| Formula | Symmetry | System | Theory | Result |
|---|---|---|---|---|
| Cu3GaS4 | I-42m | - | hybrid DFT (HSE06) | calculated bandgap 0.00 eV |
| Zr4Zn2S (zirconium zinc sulfide) | #227 | - | DFT (r2SCAN) | elastic shear modulus 50 GPa; tensile modulus 130 GPa |
| Fe5Ga intermetallic | #65 | - | DFT (r2SCAN) | cell volume per atom 12.1 Å^3/atom |
| Mn2Fe5Al | P4/mmm | (112) surface | DFT (r2SCAN) | electron work function 4.72 eV |